* β-trisilicon tetranitride, Al_{Si}-Ge_{Si} pair: PBE0 pair binding energy (energy cost of separating the pair) for (Al_{Si}-Ge_{Si})⁰ formed from Al_{Si}⁰ + Ge_{Si}⁰ -0.06 eV, pair binding energy (energy cost of separating the pair) for (Al_{Si}-Ge_{Si})⁻ formed from Al_{Si}⁻ + Ge_{Si}⁰ -0.05 eV
* rock-salt lead monosulfide, P_{S}, in the growth that favours it most: r2SCAN+rVV10 with HSE06 band edges formation energy E_f of the defect with charge +1 for a Fermi level at the top of the valence band 1.38 eV, formation energy E_f of the defect with charge 0 for a Fermi level at the top of the valence band 0.69 eV, formation energy E_f of the defect with charge -1 for a Fermi level at the top of the valence band 0.69 eV